Simulation summary

- hexagonal La$_2$O$_3$(0001) with 1.7 HF nm⁻² adsorbed on the initially clean surface, 1.20 nm² cell: r2SCAN+rVV10 (remark: a rebuilt layer, which a real surface needn't reach; from a provisional projection) ⟨ICOHP⟩ of F–La bonds for an added F atom bound to 3 La with at least one of them over 0.6 Å higher than itself -2.05 eV, bond order (ICOBI) averaged over the bonds from added F to its La neighbours (3 bonded, one or more over 0.6 Å higher than the F) 0.22